Simulation summary

aqueous conversion of [Co(SO4)2(H2O)4]⁻ (octahedral, singlet, ligand bound by 2 sulfuryl O) to [Co(SO4)2(H2O)4]⁻ (octahedral, quintet, ligand bound by 2 sulfuryl O), ligand, in any protonation state: sulfate
functional: PBE0-D3(BJ)/SMD//B3LYP-D4 with no outer waters
remark: not checked against measurements
standard-state Gibbs free energy change (25 °C): -1.1 kJ/mol

cubic SrTiO3 (Pm-3m) with a 2.08% Cl fraction on the O sublattice (1.0×10²¹ cm⁻³), neutral dopants arranged periodically, fixed undoped r2SCAN cell, without spin-orbit interaction
functional: LAK on r²SCAN geometries
remark: not checked against measurements; forms that distort the whole host were lower
Ev(doped) − Ev(undoped) for the lowest sublevel of the split edge: -0.084 eV
spectral weight (SW) of the lowest of the levels split from the top of the valence band: 63 %
shift of the second-lowest VBM sublevel (doped − undoped): 0.007 eV
SW of the 2nd-lowest VBM sublevel: 33 %

gas-phase dissociative ionization e⁻ + Co(C2Me2)(CO)2(NO) → Co(C2Me2)(CO)2⁺ + NO + 2 e⁻, C2Me2: 2-butyne
functional: B2GP-PLYP-D3(BJ)//ωB97X-D3(BJ)
remark: not checked against measurements
0 K thermochemical threshold energy: 7.65 eV

Ge(111) surface with each topmost Ge atom bonded to one H atom, etch step (*Ge)GeH3 → *GeH + GeH2(g) (GeH2 leaving; once the site has reacted with 2 H2), A_cell = 1.25 nm²
functional: r²SCAN+rVV10
remark: its k-points omit Γ, so the gap may be too wide; may include the relief of strain in an etched pit
highest occupied energy level of the slab relative to vacuum after the reaction step and removal of any gaseous product: -4.71 eV
lowest unoccupied energy level of the slab relative to vacuum after the reaction step and removal of any gaseous product: -3.15 eV

cubic CdMg3Te4 in P-43m, Sb-for-Cd substitution (Sb_Cd), chemically ordered alloy
functional: DD-RSH-CAM
zero-phonon line (ZPL) for hole capture at q = 0: 1.98 eV
reorganization energy for hole capture by the q = 0 defect: 0.88 eV
avg. phonon energy (h⁺ capture at q = 0): 13 meV
Huang–Rhys factor S (lower bound, hole capture, q = 0): 65.0
classical activation energy for non-radiative capture of a hole by the defect with charge 0: 0.35 eV
luminescence band maximum for radiative capture of a hole by the defect with charge 0: 1.10 eV

GaF3(01-12) at its fivefold site, reaction Ga(dmae)2* + F* + Hdmae(g) → Ga(dmae)3* + HF(g) (dmae = 2-dimethylaminoethoxide) at a top Ga atom (originally bonded to 5 F), 2.01 nm² slab cell
functional: ωB97M-V//r²SCAN+rVV10
remark: not checked against measurements; a state may be metastable
reaction energy of the ligand uptake step: -0.15 eV

Si3H8* dissociation to SiH3SiH2SiH2* and H* on the Co/Si-terminated CoSi(100) surface at a preadsorbed PF3 coverage of 4.3 nm⁻², slab cell with a surface area of 1.17 nm²
functional: harmonic transition-state theory on optB88-vdW//rev-vdW-DF2
remark: the same calculation in rev-vdW-DF2 missed its lab check on clean surfaces' barriers
base-10 logarithm of the forward reaction rate constant in s⁻¹ at 200 °C: 11.4
base-10 logarithm of the forward reaction rate constant in s⁻¹ at 300 °C: 11.7
base-10 logarithm of the forward reaction rate constant in s⁻¹ at 400 °C: 11.9
log10 of the unblocked reaction probability per gas-surface encounter at 300 °C (no blocking by the layer): 0.0

monoclinic O3W in P2_1/c, Sr-for-W substitution (Sr_W)
functional: r²SCAN with HSE06 band edges
remark: such peaks were too low in GaN
free-to-bound emission peak (radiative electron capture, initial q = +4): 1.22 eV

anatase TiO2 supercell of 16 formula units with 1 Al and 1 V substituting for Ti, lowest-energy ordering sampled, stress-free Pm structure
functional: r²SCAN+rVV10
remark: not checked against measurements
effective co-ordination number of aluminum: 5.9
maximum Al displacement from the ideal position: 0.04 Å
avg. bond distance for V: 1.853 Å
shortest V–X bond (X = any bonded atom): 1.738 Å
effective co-ordination number of vanadium: 5.6
maximum V displacement from the ideal position: 0.15 Å

scission of surface-bound CH3CH(CH3)NCC into surface-bound CH3CH(CH3)N and C2 on the Co/Si termination of CoSi2(110)
functional: optB88-vdW//rev-vdW-DF2
remark: not checked against measurements
reaction energy at infinite separation of the adsorbed species: -0.42 eV

orthorhombic NiSi in Pnma, freestanding 1.28 nm thick membrane with (100) surface orientation, made, 20-atomic-layer slab, Si-terminated on both sides, unrelaxed spacing of 0.87 Å to the subsurface Ni layer, ordered O adlayer (5.4 atoms/nm²) on the top surface, T = 300 K, transport along [010], projected onto atomic spheres
functional: DFT (r2SCAN)
relative contribution of atomic layer 12 from the top (silicon) to the ballistic conductance: 1.7 %
relative contribution of atomic layer 13 from the top (silicon) to the ballistic conductance: 1.6 %
relative contribution of atomic layer 14 from the top (nickel) to the ballistic conductance: 7.7 %
relative contribution of atomic layer 15 from the top (nickel) to the ballistic conductance: 6.5 %
relative contribution of atomic layer 16 from the top (silicon) to the ballistic conductance: 2.3 %
relative contribution of atomic layer 17 from the top (silicon) to the ballistic conductance: 1.9 %

2H-Se2W, vacancy–O complex (V_Se–O_Se), 2H polytype, at the measured lattice, charge -1, Cs but nearly C3v symmetry, atom: the defect's O, with 3 W as neighbours
functional: DFT (r2SCAN)
largest eigenvalue of the on-site force-constant matrix (all other atoms held fixed): 17.5 eV/Å²
on-site force constant along the intermediate principal axis (all other atoms fixed): 13.7 eV/Å²
on-site force constant along the softest direction (all other atoms fixed): 12.9 eV/Å²

elementary step Ir(cyclo[CH2CH2CHCHCH2CHCHCH])(EtCp)(ads) → Ir(EtCp)(ads) + cyclo[CH2CH2CHCHCH2CHCHCH](ads) on Ir(100)
functional: harmonic transition-state theory on optB88-vdW//rev-vdW-DF2
remark: the same calculation in rev-vdW-DF2 missed its lab check on barriers; an adsorbate's ring lies on the surface, and has nearly left its metal; DFT didn't follow the whole path
base-10 logarithm of the forward reaction rate constant in s⁻¹ at 200 °C: -0.2
base-10 logarithm of the forward reaction rate constant in s⁻¹ at 300 °C: 2.2
base-10 logarithm of the forward reaction rate constant in s⁻¹ at 400 °C: 3.8

amorphous GeS2, reaction Ge-S + H2 → Ge-H + H-S of one molecule with one Ge-S bond, at one 2.22 Å bond picked as typical, with the attacked Ge bonded to 4 S, and the leaving S to 2 Ge at an angle of 106° to the bond
functional: r²SCAN on r²SCAN+rVV10 geometries
remark: barely checked against measurements; a learned potential made the glass; probably about 0.2 eV too low, to judge by coupled cluster on molecules
saddle-point energy (isolated molecule + pristine glass taken as zero): 2.07 eV
E_act with respect to the molecule's most favorable state next to the bond: 2.07 eV

•C(C)_3 defect near the interface of SiO2 on diamond(111), 0.7 Å into the diamond from interface 2, total charge 0, reaction: C• + H2 → C-H + H
functional: r²SCAN+rVV10 + transition-state theory with a kT/h prefactor
remark: one path at one site in one model; not checked against measurements
common logarithm of the forward rate coefficient in s⁻¹, with zero-point correction, at 125 °C: 8.0
common logarithm of the forward rate coefficient in s⁻¹, with zero-point correction, at 400 °C: 10.2
log10 of the reverse-reaction rate per second with zero-point vibrational energy correction, 125 °C: 8.2
log10 of the reverse-reaction rate per second with zero-point vibrational energy correction, 400 °C: 10.4

MoI3/Mo3Si(110) (Si-terminated, Si precoverage 17.7 nm⁻²), slab cell with a surface area of 1.35 nm²
functional: rev-vdW-DF2
remark: this method missed its lab check on clean surfaces; the surface itself rearranges; the search may have missed a lower arrangement of the layer
chemisorption or physisorption energy (negative if bound): -4.99 eV
shift in adsorption energy vs. the clean surface (positive if weaker): 0.33 eV

proton dissociation step [Ce(C4H5O6)(H2O)6]^2+ <=> [Ce(C4H4O6)(H2O)6]^+ + H^+ in water, ligand, in any protonation state: L-tartrate
functional: r²SCAN-D4/SMD//B3LYP-D4 with no outer waters and a literature proton hydration energy
remark: the same calculation in ωB97M-V/SMD missed its lab check; the method's mean absolute error on like measurements is 4.0 log units; Ce's f orbital was held fixed, which can move it by several kJ/mol
pKa value at 25 °C: -1.6

NiAl in Pm-3m, adsorbed atomic F on the (110) surface, unreconstructed, with the step along [1-11], on the vicinal (5 4 -1) surface with terraces 10.5 Å wide, one F per 9.9 Å of step, with F in the terrace's middle, bonded to 2 Al of the terrace
functional: DFT (PBEsol)
Δz above the unrelaxed top layer of the terrace: 1.54 Å
shortest F-Al interatomic distance: 1.90 Å

amorphous In-Zn mixed oxide with a molar In-to-Zn ratio of 1:5, O atom (bonded to 4 Zn; 2.76 Å from the defect) at an O vacancy with one H 3.5 Å away (charge -1; as H on metal; the missing O was bonded to 1 In and 3 Zn; the metals nearest to the vacant site are In at 1.6 Å, Zn at 1.9 Å, Zn at 2.6 Å, Zn at 2.6 Å and Zn at 3.0 Å)
functional: HSE06 on r²SCAN geometries
remark: such values missed their lab check; a learned potential made the glass; metals trap two of the electrons, and in HSE06 such forms are almost never as stable as charge +1; includes a lasting rearrangement of the glass
¹⁷O quadrupole coupling C_Q (eQV_zz/h): 1.93 MHz

rutile O2Sn in P4_2/mnm, Ca-for-Sn substitution (Ca_Sn), charge 0, spin 1, about C2v symmetry, nucleus: Sn with 6 O at 1.96 to 2.14 Å, 2.14 Å from the atom with the most spin, mean of 2 alike
functional: hybrid DFT (HSE06)
remark: the isotropic part lacks core polarization
a_iso(¹¹⁹Sn): 57.4 MHz
anisotropic ¹¹⁹Sn hyperfine coupling constant b (A∥ = a + 2b): 2.85 MHz

reactant complex of the gas-phase ligand exchange Ni(acac)2 + SiH2I2 → Ni(acac)I + SiH2IOC(CH3)(CHC(CH3)(O)), triplet; acac: acetylacetonate
functional: PBE0-D3(BJ)//ωB97X-D3(BJ) (ωB97X-V for some structures)
remark: not checked against measurements; a ground state's spin is unsure
enthalpy at 298 K with respect to the infinitely separated reactants: -32.4 kJ/mol

amorphous Ga-Zn mixed oxide with a molar Ga-to-Zn ratio of 2:1, O atom (of those within 4 Å) whose 1s level changes most at an O vacancy (charge 0)
functional: LAK with a full core hole on r²SCAN geometries
remark: such values missed their lab check; a learned potential made the glass; some sites include a lasting rearrangement of the glass
⟨E_onset⟩ of O K-edge XAS over the 3 sites bound to 1 Ga and 3 Zn (σ = 0.25 Mb, 1 eV smearing, energy scale set by the measured ZnO peak): 532.03 eV
centroid of the O K-edge X-ray absorption spectrum between 528 and 548 eV, broadened by 1 eV, aligned to the experimental peak of ZnO and averaged over 32 sites: 538.71 eV
normalized first moment of the O K-edge XAS over 528–548 eV (1 eV broadening, energy axis aligned to the experimental ZnO peak, lowest of 32 sites): 538.21 eV
normalized first moment of the O K-edge XAS over 528–548 eV (1 eV broadening, energy axis aligned to the experimental ZnO peak, highest of 32 sites): 539.26 eV
O K-edge centroid scatter (1σ, 32 sites): 0.24 eV
site-averaged O K-edge NEXAFS centroid for the 11 atoms with a first coordination shell of 2 Ga and 1 Zn (528–548 eV window, 1 eV broadening, calibrated to the experimental peak position of ZnO): 538.74 eV

tetragonal Cu2LaSi2 in I4/mmm, (101) surface orientation, in-plane transport direction orthogonal to [010], no grain boundaries, purely diffuse surface scattering
functional: r²SCAN + a Boltzmann size-effect model
remark: not checked against measurements; its bulk resistivity comes from a calculation that missed its lab check
square-wire resistivity at 295 K and 5 nm linewidth: 37.7 μΩ·cm
square-wire resistivity at 295 K and 10 nm linewidth: 25.1 μΩ·cm
square-wire resistivity at 295 K and 20 nm linewidth: 18.6 μΩ·cm

oxygen vacancy with an added hydrogen atom near the interface of orthorhombic Hf0.5Zr0.5O2(100) deposited on amorphous Al2O3, z = 0.0 Å into amorphous Al2O3, with z = 0 at interface 1
functional: hybrid DFT (HSE06)
remark: one site in one model; not checked against measurements
binding energy (positive if bound) relative to interstitial H 6.5 Å into the orthorhombic Hf0.5Zr0.5O2 (Fermi level at the CBM of orthorhombic Hf0.5Zr0.5O2): 0.55 eV

OH-terminated β-Ga2O3(010) with 5.8 terminal and 5.8 bridging hydroxyls per nm², surface Ga atom (bonded to 3 O, and to N of the adsorbate; 1.6 Å below the adsorbate-free surface's top heavy atom) beside the adsorbed product of the step OH* + N2H4 → NHNH2* + H2O, at a coverage of 0.73/nm²
functional: PBEsol ΔSCF on r²SCAN+rVV10 geometries
remark: its lab check passed, but had no case like this; the product may have lower forms
EB(Ga 2p3/2) − EB(substrate Ga 2p3/2): -0.05 eV

polar orthorhombic Hf0.5Zr0.5O2 (space group 29) with cation-site Pr at 6.25% and compensating O vacancies on 1.56% of the O sublattice, unstressed, disorder represented by a single Hf15Zr15Pr2O63 quasirandom cell
functional: hybrid DFT (HSE06)
remark: not checked against measurements; 4f levels left out
calculated E_gap (counting any defect levels): 5.0 eV

orthorhombic N2OSi2 in Cmc2_1, Al–Al complex (Al_Si–Al_Si), charge +1, spin 3/2, about C1 symmetry, nucleus: Al with 1 O at 1.67 Å and 3 N at 1.79 to 1.89 Å, part of the defect, 1.88 Å from the atom with the most spin
functional: PBEsol on HSE06 geometries
remark: not a gapped ground state in this method; the isotropic part lacks core polarization
²⁷Al isotropic hyperfine coupling constant: -11.3 MHz
²⁷Al anisotropic hyperfine constant b (A∥ = a + 2b): 0.35 MHz

CCCHCHCHCC(a) → CCHCHCHCC(a) + C(a) on the rhodium (100) surface
functional: RPBE//rev-vdW-DF2
remark: the barrier may be far too high, as the path may not begin at the reactant's lowest pose
transition-state energy relative to the adsorbed reactant: 1.08 eV

aqueous Y-O scission with H2O2 as the etching species (no O-O cleavage, Y(OH)2(H2O)-OY(OH)2(H2O) cluster for Y2O3), with 3 extra explicit water molecules and 1 M etchant, route where the new group first attaches to the metal
functional: LC-ωPBE-D3(BJ)/SMD//B3LYP-D4
remark: this method missed its lab check; the metal has fewer neighbors than in many solids, so may react far more easily than its film; the metal may hold too few waters; ωB97M-V's barriers on metals are below measured ones; forms with a further bridge, which can be much lower, were left out
effective activation Gibbs energy at 25 °C (maximum rise above the lowest preceding minimum, reactants and off-path minima included): 44.5 kJ/mol
log10 of the per-bond transition state theory rate in s⁻¹ at 25 °C in 1 M etchant: 5.0

hydroxylated α-Al2O3(0001), with 15.3 bridging OH per nm², band of the Al-O stretch of OH bonded to two Al (one mode per cell) at the reacting site after the step O-H* + SiMe3Cl → O-SiMe3* + HCl, 1.4 nm² cell
functional: r²SCAN+rVV10
remark: not checked against measurements; the product may have lower forms; less sure, as it couples to atoms that were held
per-cell infrared absorption intensity for light polarized normal to the surface: 3.2 km/mol

the reaction Al(CH3)ClI* → AlClI* + CH3* on Al/Cu-terminated η2-CuAl(001) (axes b < c < a)
functional: optB88-vdW//rev-vdW-DF2
remark: this method puts whole depositions too far uphill
reaction energy at infinite separation of the adsorbed species: 0.19 eV

monoclinic HfO2(001) on amorphous SiO2, O atom (bonded to 2 Si at 1.70 to 1.71 Å and 1 Hf at 2.43 Å; 1.6 Å from the defect's centre; 0.5 Å into the amorphous SiO2 from the interface) at an O vacancy (charge +2; 0.6 Å into the amorphous SiO2 from the interface) in a stack
functional: HSE06 ΔSCF
remark: atoms' shifts narrowly missed their lab check; one small model of the interface; atoms move off their sites
O 1s binding energy shift with respect to the same atom without the defect: 2.75 eV